Simulation summary

| Crystal | Symmetry | Method | V/N [Å3/atom] |
|---|---|---|---|
| Ba4O3(O2) | I4mm | r2SCAN meta-GGA | 20.1 |
| NaInSnTe4 | I-4 | DFT (PBEsol) | 37.8 |